Simulation summary

Q: What does transition-state theory on rev-vdW-DF2//r²SCAN+rVV10 give for FC6H4NH2 adsorbed on OH-terminated amorphous SiO2 (4.1 OH nm⁻²) (1.45 nm² supercell) (remark: not checked against measurements; one patch of a glass that a learned potential made; the slab has a lower form)?
A: The Arrhenius desorption activation energy of the intact molecule at 250 °C is 0.98 eV, the log10 k_des (k_des in s⁻¹) for desorption of the intact molecule at 150 °C is 6.7, the log10 k_des (k_des in s⁻¹) for desorption of the intact molecule at 250 °C is 8.9, the log10 k_des (k_des in s⁻¹) for desorption of the intact molecule at 350 °C is 10.4 and the log10 k_des (k_des in s⁻¹) for desorption of the intact molecule at 450 °C is 11.5.